Computed values

formula, space group, system, method, remark, conduction band minimum below the vacuum level [eV]
Rb2PdF3Br, Amm2, "(110) surface, 9.0 Å film", vdW-DF3-opt1, "doubtful: the cells may differ in a second way, such as a distortion that only some of them made, so their differences needn't come from the stated change", 3.67
AuNaSe₂, P2₁/c, "(100) surface, t_film = 13.6 Å", HSE, -, 4.13